Calculated properties

| formula | space group | system | theory | remark | result |
|---|---|---|---|---|---|
| AlInPSb | Pmm2, no. 25 | +1.5% biaxial strain in the (010) plane, other dimensions held | DFT-HSE06 | - | computed band gap E$_g$ 0.8 eV |
| VAuTe$_2$ | P$\bar{3}$m1, no. 164 | - | DFT-PBE | not the ground state | magnetic moment per atom 0.0 μB/atom |